Computed values

Formula & Symmetry & System & Method & Remark & Result \\
\hline
Tl$_{3}$Na$_{2}$RbI$_{6}$ & C2/m, monoclinic & - & PBEsol & - & harmonic mean of the directional hole effective masses 0.781 m₀ \\
Sr2ZrTiO6 & Fm-3m & - & HSE06 & doubtful & harmonic mean of the directional hole effective masses 1.175 m₀ \\
AgSb$_{2}$BiSe$_{6}$ & - & 2D sheet & PBEsol & - & harmonic mean of the directional hole effective masses 0.178 m₀ \\
C$_{6}$H$_{6}$In$_{2}$Cl$_{2}$Se$_{4}$ & P-1, triclinic & at 1 GPa & r2SCAN+D4 & doubtful & harmonic mean of the directional hole effective masses 3.022 m₀ \\
Mg$_{3}$Be$_{2}$Se$_{2}$Te$_{3}$ & R3m, rhombohedral & -1% (0001) biaxial strain & r2SCAN+rVV10 & - & harmonic mean of the directional hole effective masses 0.478 m₀; energy difference ΔE with respect to the unstrained lattice 1.560 meV/atom; average in-plane normal stress (+ tensile, − compressive) -0.942 GPa \\
H$_{6}$InGaN$_{2}$F$_{6}$ & Cm, monoclinic & +1% (001) biaxial strain & mBJ & doubtful & harmonic mean of the directional hole effective masses 5.657 m₀ \\
stannite InMn$_{2}$CuSe$_{4}$ & - & [110] axis strained by +1%, remaining dimensions unchanged & PBEsol & - & harmonic mean of the directional hole effective masses 2.716 m₀; maximum local spin moment 4.022 μB; energy difference ΔE with respect to the unstrained lattice 0.606 meV/atom; stress along the uniaxial loading direction (positive for tension) 0.827 GPa \\
Zn$_{3}$PbS$_{2}$Se$_{2}$ & Pmm2, orthorhombic & - & r2SCAN & - & harmonic mean of the directional hole effective masses 0.389 m₀ \\